Calculated properties

crystal & case & functional & remark & log10[k(250 °C)/s⁻¹] for the adsorbed precursor state reacting \\
\hline
a-HfO₂ with a surface OH coverage of 6.7 per nm² & reaction O-[C3H9Si]* + Hf(OiPr)4 → O-Hf(OiPr)3* + [C3H9Si]OiPr (Hf(OiPr)4 = tetraisopropoxohafnium) at a full inhibitor layer of (dimethylamino)trimethylsilane (bound by SiMe3(NMe2) + H* → SiC3H9* + C2H7N; 2.5 per nm²), 1.19 nm² cell, gas at 10 Pa & transition-state theory on optB88-vdW//r2SCAN+rVV10 & not checked against measurements; crowded by its periodic images; one patch of a glass that a learned potential made; with estimated vibrations & -3.8 \\